DFT results

CaMnO₃ (Pnma), (100) facet, 10.7 Å thick layer | PBE (remark: not the ground state) | surface energy: 0.90 J/m2